First-principles data

Within transition-state theory on rev-vdW-DF2//r2SCAN+rVV10, the reaction O-H* + RuO4 → O-RuO3(OH)* at a full inhibitor layer of pivalic acid (bound by tBuCOOH + OH* → C5H9O2* + H2O; 2.8 per nm²), less one molecule per cell, on a-SiO2 (4.1 OH/nm²) (1.45 nm² supercell, gas pressure 10 Pa) (remark: not checked against measurements; one patch of a glass that a learned potential made; the slab has a lower form; with estimated vibrations) is found to have a log k (base 10, k in s⁻¹) for the surface reaction from the adsorbed state at 250 °C of -0.7.

Within transition-state theory on ωB97M-V//r2SCAN+rVV10, the reaction Mo(CO)6 → MoC6O6(NH2)* (in which the surface's Si-N bond parts, with what it took from the surface in brackets) at a full inhibitor layer of 2,2,6,6-tetramethyl-3,5-heptanedione (enol) (bound by Hthd + NH2* → C11H19O2* + NH3; 1.7 per nm²), less one molecule per cell, on amorphous Si3N4 surface with 4.3 NH2 nm⁻² and 4.3 NH nm⁻² (1.16 nm² supercell, gas pressure 10 Pa) (remark: not checked against measurements; its edge-sharing tetrahedra may be unusually reactive; one patch of a glass that a learned potential made; the reference layer relaxed to a lower form; the slab has a lower form; with estimated vibrations) is found to have a log k (base 10, k in s⁻¹) for the surface reaction from the adsorbed state at 250 °C of -5.3.